First-principles data

gas-phase reaction Si(CH3)3(OC(CF3)(CHC(CF3)(O))) → Hhfac + Si(CH2)(CH3)2, Hhfac: hexafluoroacetylacetone (enol) / optB88-vdW//ωB97M-V (remark: the same calculation in ωB97M-V missed its lab check on main-group barriers; the saddle lies below the separated products) / enthalpy of activation at 298 K for a single step: 266.2 kJ/mol
gas-phase reaction Si(OCH3)3(CH2CH2CH3) + cyclo[CH2SiH2CH2SiH2] → Si(OCH3)2(CH2CH2CH3)(CH2SiH2CH2SiH2OCH3), second reactant: a molecular model of a carbosilane ring of two Si; surface modeled: a low-k organosilicate / PW6B95-D3(BJ)//ωB97X-D3(BJ) (remark: not checked against measurements) / activation enthalpy ΔH‡ at 298 K for the singlet pathway from isolated reactants: 135.6 kJ/mol
the gas-phase silylation Ru(CH3)Cp(CO)2 + SiH4 → Ru(SiH3)(CH3)(CO)2 + CpH / PW6B95-D3(BJ)//ωB97X-D3(BJ) (remark: not checked against measurements; the saddle lies below the separated products; part of the path wasn't followed, so the barrier may be higher) / activation enthalpy ΔH‡ at 298 K for the singlet pathway from isolated reactants: 160.8 kJ/mol
the gas-phase reaction ZnCp2 + H2O → ZnCp(OH) + CpH / r2SCAN-D4//PBE0-D3(BJ) (remark: not checked against measurements; the saddle lies below the separated products; the barrier from the reactants' complex may be much higher) / Δ‡H (one step, 298 K, from separated reactants): -3.2 kJ/mol
gas-phase reaction Ta(NEt2)5 + H2O → Ta(NEt2)4(OH) + HNEt2 / ωB97M(2)//PBE0-D3(BJ) (remark: not checked against measurements; the reactants first form a complex; the barrier from the reactants' complex may be much higher) / Δ‡H (one step, 298 K, from separated reactants): -0.9 kJ/mol
gas-phase reaction GaBr3 + NH3 → GaBr2(NH2) + HBr / CCSD(T)//ωB97M-V (remark: not checked against measurements; the saddle lies below the separated products; the barrier from the reactants' complex may be much higher) / Δ‡H (one step, 298 K, from separated reactants): 48.6 kJ/mol
gas-phase reaction Zr(OMe)4 + H2S → Zr(OMe)3(SH) + MeOH / PBE0-D3(BJ) (remark: not checked against measurements; the saddle lies below the separated products; the barrier from the reactants' complex may be much higher) / Δ‡H (one step, 298 K, from separated reactants): 2.0 kJ/mol / single-step activation entropy from isolated reactants at T = 298 K, p = 1 bar: -142 J/(mol K)
gas-phase abstraction MoH2Cp2 + NH2 → MoHCp2 + NH3 / ωB97M-V//ωB97X-D3(BJ) (remark: this method missed its lab check on activation energies) / enthalpy barrier at 298 K with respect to the free reactants on the doublet potential energy surface: -7.9 kJ/mol
gas-phase addition MoO2(acac)2 + H2O → MoO(acac)2(OH)2, acac: acetylacetonate / ωB97M-V//ωB97X-D3(BJ) (remark: not checked against measurements) / activation enthalpy ΔH‡ at 298 K for the singlet pathway from isolated reactants: 110.8 kJ/mol
MoO2I2 + SiH4 → MoO(SiH3)(OH)I2 (addition, gas phase) / PBE0-D3(BJ)//ωB97X-D3(BJ) (remark: not checked against measurements) / activation enthalpy ΔH‡ at 298 K for the singlet pathway from isolated reactants: 153.2 kJ/mol
the gas-phase oxidative addition Ru(C6H6) + NH3 → RuH(C6H6)(NH2) / r2SCAN-D4//ωB97X-D3(BJ) (ωB97X-V for some structures) (remark: the same calculation in ωB97M-V missed its lab check on activation energies) / activation enthalpy ΔH‡ at 298 K for the triplet pathway from isolated reactants: -26.8 kJ/mol
gas-phase reaction InH2(NHMe) → InH + MeNH2 / r2SCAN-D4//PBE0-D3(BJ) (remark: not checked against measurements) / ΔH‡ (298 K), one step: 178.2 kJ/mol
gas-phase reaction Hf(CH3O)(MeCp)2(CH3) + cyclo[NHSiH2NHSiH2] → Hf(cyclo[NSiH2NHSiH2])(CH3O)(MeCp)2 + CH4, second reactant: a molecular model of a silazane ring of two Si; surface modeled: silicon nitride / r2SCAN-D4//ωB97X-D3(BJ) (remark: not checked against measurements; a structure keeps a stray imaginary mode) / activation enthalpy ΔH‡ at 298 K for the singlet pathway from isolated reactants: 51.8 kJ/mol
gas-phase reaction Ni(CH2CHCH2)Cp → NiHCp + CH2CCH2 / optB88-vdW//PBE0-D3(BJ) (remark: the same calculation in ωB97M-V missed its lab check on main-group barriers; the saddle lies below the separated products; a bond opens before this saddle, over an unknown barrier; the products need a change of spin) / enthalpy of activation at 298 K for a single step: 124.0 kJ/mol
the gas-phase reaction Si(CH3)3(OCH3) + Si(NH2)(OSiH3)3 → Si(CH3)3(NH2) + Si(OCH3)(OSiH3)3, second reactant: a molecular model of an amino group on oxide; surface modeled: silicon oxynitride / ωB97M-V//ωB97X-D3(BJ) (remark: not checked against measurements) / activation enthalpy ΔH‡ at 298 K for the singlet pathway from isolated reactants: 74.1 kJ/mol
homogeneous gas-phase silylation step HfCl4 + SiH4 → Hf(SiH3)Cl3 + HCl / r2SCAN-D4//ωB97X-D3(BJ) (remark: not checked against measurements; the saddle lies below the separated products) / activation enthalpy ΔH‡ at 298 K for the singlet pathway from isolated reactants: 186.8 kJ/mol
the gas-phase reaction SiH3OH → SiH2O + H2 / ωB97M-V//PBE0-D3(BJ) (remark: this method missed its lab check on main-group barriers) / enthalpy of activation at 298 K for a single step: 273.0 kJ/mol
gas-phase reaction Rh(C5Me5)(cod) + NH3 → Rh(NH2)(cod) + C5Me5H, cod: 1,5-cyclooctadiene / ωB97M-V//PBE0-D3(BJ) (remark: not checked against measurements; the saddle lies below the separated products; the barrier from the reactants' complex may be much higher) / Δ‡H (one step, 298 K, from separated reactants): 186.9 kJ/mol / ΔG‡ (298 K, 1 bar), one step, relative to separated reactants: 237 kJ/mol / ΔG‡ (500 K, 1 bar), one step, relative to separated reactants: 271 kJ/mol / ΔG‡ (700 K, 1 bar), one step, relative to separated reactants: 306 kJ/mol
gas-phase reaction WOBr4 + SiH4 → W(O)HBr3 + SiH3Br / PBE0-D3(BJ) (remark: not checked against measurements) / Δ‡H (one step, 298 K, from separated reactants): 64.7 kJ/mol / single-step activation entropy from isolated reactants at T = 298 K, p = 1 bar: -143 J/(mol K)
gas-phase ligand-exchange reaction SiHCl3 + AlI3 → SiHCl2I + AlClI2 / CCSD(T)//ωB97X-D3(BJ) (remark: not checked against measurements; its basis overbinds saddles with such heavy atoms, so the barrier is probably too low) / activation enthalpy ΔH‡ at 298 K for the singlet pathway from isolated reactants: 61.1 kJ/mol
gas-phase reaction AlMe2(NEt2) → AlHMe2 + EtN=CHMe / PBE0-D3(BJ) (remark: not checked against measurements; the saddle lies below the separated products) / ΔH‡ (298 K), one step: 133.6 kJ/mol / molar entropy of activation for one step at 298 K and 1 bar: -13 J/(mol K)
gas-phase reaction Si5H12 + HF → Si(SiH3)3F + SiH4 / r2SCAN-D4//PBE0-D3(BJ) (remark: not checked against measurements; the barrier from the reactants' complex may be much higher) / Δ‡H (one step, 298 K, from separated reactants): 144.4 kJ/mol
gas-phase reaction SnMe3(OEt) → SnHMe3 + MeCHO / PBE0-D3(BJ) (remark: not checked against measurements) / ΔH‡ (298 K), one step: 193.3 kJ/mol / molar entropy of activation for one step at 298 K and 1 bar: -10 J/(mol K)
gas-phase abstraction pathway from Zn(CH3)2 + H to Zn(CH2)(CH3) + H2 / r2SCAN-D4//ωB97X-D3(BJ) (remark: the same calculation in ωB97M-V missed its lab check on activation energies) / enthalpy barrier at 298 K with respect to the free reactants on the doublet potential energy surface: 5.1 kJ/mol
gas-phase reaction SnH3(NHtBu) → SnH2 + tBuNH2 / ωB97M(2)//PBE0-D3(BJ) (remark: not checked against measurements) / ΔH‡ (298 K), one step: 198.1 kJ/mol
gas-phase reaction Zn(OiPr)2 + H2O → Zn(OH)(OiPr) + iPrOH / CCSD(T)//PBE0-D3(BJ) (remark: not checked against measurements; the saddle lies below the separated products; the reactants first form a complex; the barrier from the reactants' complex may be much higher) / Δ‡H (one step, 298 K, from separated reactants): -26.4 kJ/mol
gas-phase reaction Ge(NMe2)4 → GeH(NMe2)3 + MeN=CH2 / ωB97M-V//PBE0-D3(BJ) (remark: not checked against measurements) / ΔH‡ (298 K), one step: 309.6 kJ/mol / single-step Gibbs free energy barrier at 298 K and 1 bar: 307 kJ/mol / single-step Gibbs free energy barrier at 500 K and 1 bar: 305 kJ/mol / single-step Gibbs free energy barrier at 700 K and 1 bar: 302 kJ/mol
gas-phase silylation SiH2Cl2 + SiH2Cl2 → SiHCl2SiHCl2 + H2 / ωB97M-V//ωB97X-D3(BJ) (remark: not checked against measurements) / activation enthalpy ΔH‡ at 298 K for the singlet pathway from isolated reactants: 280.2 kJ/mol
vapor-phase SiH2 insertion into a bond of SiF4 producing SiH2FSiF3 / ωB97M-V//ωB97X-D3(BJ) (remark: this method missed its lab check on activation energies) / activation enthalpy ΔH‡ at 298 K for the singlet pathway from isolated reactants: 10.5 kJ/mol
gas-phase reaction BaEt2 → BaHEt + C2H4 / PBE0-D3(BJ) (remark: not checked against measurements; the saddle lies below the separated products) / ΔH‡ (298 K), one step: 82.5 kJ/mol / molar entropy of activation for one step at 298 K and 1 bar: 0 J/(mol K)
the gas-phase ligand exchange TaBr5 + SiCl4 → TaBr4Cl + SiBrCl3 / r2SCAN-D4//ωB97X-D3(BJ) (remark: not checked against measurements) / activation enthalpy ΔH‡ at 298 K for the singlet pathway from isolated reactants: 95.5 kJ/mol
gas-phase reaction SnCl3(NHEt) → SnCl3(NH2) + C2H4 / PBE0-D3(BJ) (remark: not checked against measurements) / ΔH‡ (298 K), one step: 260.6 kJ/mol / molar entropy of activation for one step at 298 K and 1 bar: 9 J/(mol K)